Simulation summary

With rev-vdW-DF2, we obtain for Mo(110) with adsorbed CH3C(CH2)OH a shortest bond from adsorbate C to surface Mo of 2.18 Å, a shortest bond from adsorbate H to surface Mo of 2.06 Å, a shortest bond from adsorbate O to surface Mo of 2.27 Å, a C-H bond length within the adsorbate of 1.15 Å, a longest C-C bond length within the adsorbate of 1.51 Å and a C-O bond length within the adsorbate of 1.48 Å.